Computed values

## hexagonal germanium dioxide, N_O defect, charge +1, spin 1, about C1 symmetry, nucleus: N with 2 Ge at 1.93 to 1.95 Å, part of the defect and with the most spin
HSE06 results
remark: a lower, rearranged state exists
spin-up minus spin-down p occupation in the atom's PAW sphere: 1.196 electrons